{"compound": "orthorhombic KMg₄(PO₄)₃", "space_group": "Pnnm, No. 58", "method": "DFT-r2SCAN", "static permittivity": 6.4}
{"compound": "orthorhombic In₂AlAsP₃H₃", "space_group": "Cmc2₁, No. 36", "method": "HSEsol", "static permittivity": 9.0}
{"compound": "Rb4Hf4Ge3O16", "space_group": "P-4", "method": "r²SCANh", "static permittivity": 7.5}
{"compound": "tetragonal ordered ReGa₀.₅Al₀.₅Si", "space_group": "P4mm, No. 99", "method": "HSEsol", "static permittivity": 37.4}
{"compound": "orthorhombic RbMnZrF₇", "space_group": "Cmcm, No. 63", "method": "PBEsol+U", "static permittivity": 9.3}
{"compound": "orthorhombic LiGaAl₃P₃Se₂", "space_group": "Cmc2₁, No. 36", "method": "r²SCANh", "static permittivity": 8.4}
{"compound": "beta-BiTaO₄", "method": "DFT-HSE06", "static permittivity": 49.7, "experiment": "BiTaO4 (phase not stated): static permittivity 43.5 (ceramic, at microwave frequency)"}
{"compound": "tetragonal Mg₄MnTe₄S", "space_group": "I4̄, No. 82", "method": "r²SCAN+rVV10, with HSE06's ε∞", "static permittivity": 7.4}
{"compound": "triclinic Mg₂Ti₃O₈", "space_group": "P1, No. 1", "method": "PBE0", "static permittivity": 30.1}
{"compound": "monoclinic CuAlAs₄", "space_group": "Pc, No. 7", "method": "DFT-HSE06", "static permittivity": 11.4}
{"compound": "monoclinic GaVO₄", "space_group": "C2/m, No. 12", "method": "r²SCANh", "static permittivity": 32.2}
{"compound": "orthorhombic Sc₆Ti₂O₁₃", "space_group": "Amm2, No. 38", "method": "DFT-r2SCAN", "static permittivity": 19.5}
{"compound": "cubic TiV₂O₇", "space_group": "Pa3̄, No. 205", "method": "r²SCAN+U+rVV10", "static permittivity": 34.7}
{"compound": "rhombohedral RaTiO₃", "space_group": "R3m, No. 160", "method": "DFT-r2SCAN", "static permittivity": 21.6}
{"compound": "orthorhombic CdTa₂O₆", "space_group": "Pmn2₁, No. 31", "method": "r²SCANh", "static permittivity": 101.6}
{"compound": "orthorhombic MgAuSeI", "space_group": "Pmc2₁, No. 26", "method": "HSEsol", "static permittivity": 6.2}
{"compound": "trigonal Bi₂Ti₂O₇", "space_group": "P3₂, No. 145", "method": "r²SCANh", "static permittivity": 114.4, "experiment": "Bi2Ti2O7 (Fd-3m): static permittivity 104"}
{"compound": "NaAu3Ga4S8", "space_group": "C2", "method": "r²SCANh", "static permittivity": 7.4}
{"compound": "orthorhombic Cs₄Mg₃Br₄Cl₆", "space_group": "Cmce, No. 64", "method": "DFT-r2SCAN", "static permittivity": 7.0}
{"compound": "orthorhombic ZrO(SeO₃)", "space_group": "P2₁2₁2₁, No. 19", "method": "r²SCAN+D4", "static permittivity": 11.4}
{"compound": "SnSi2O6", "space_group": "C2/c", "method": "DFT-r2SCAN", "static permittivity": 6.7}
{"compound": "monoclinic NaFePO₄", "space_group": "P2₁/c, No. 14", "method": "r²SCAN+U, with HSE06's ε∞", "static permittivity": 6.3}
{"compound": "triclinic Na₄Cu₂TiSnO₈", "space_group": "P1̄, No. 2", "method": "r²SCAN+U, with HSE06's ε∞", "static permittivity": 14.7}
{"compound": "CaB2O4", "space_group": "Pbcn", "method": "DFT-r2SCAN", "static permittivity": 7.3}
{"compound": "rhombohedral Li₂CN₂", "space_group": "R3̄, No. 148", "method": "DFT-r2SCAN", "static permittivity": 3.9}
{"compound": "La3ThO5N", "space_group": "P-3m1", "method": "DFT-HSE06", "static permittivity": 42.2}
{"compound": "cubic ordered Ge₀.₈₇₅Si₀.₁₂₅", "space_group": "P4̄3m, No. 215", "method": "r²SCANh", "static permittivity": 14.4}
{"compound": "monoclinic LiTiOF₃", "space_group": "Pc, No. 7", "method": "r²SCANh", "static permittivity": 29.7}
{"compound": "orthorhombic Al₂CTe", "space_group": "Pna2₁, No. 33", "method": "DFT-r2SCAN", "static permittivity": 13.4}
{"compound": "monoclinic Li₄LuSc₃C₂O₄", "space_group": "C2/m, No. 12", "method": "DFT-r2SCAN", "static permittivity": 40.4}
{"compound": "monoclinic LiVO₃", "space_group": "P2₁/c, No. 14", "method": "DFT-r2SCAN", "static permittivity": 10.1, "experiment": "LiVO3 (C2/c): static permittivity 20 (single crystal, along c)"}
{"compound": "triclinic MnTiGeO₅", "space_group": "P1̄, No. 2", "method": "r²SCAN+U, with HSE06's ε∞", "static permittivity": 67.8}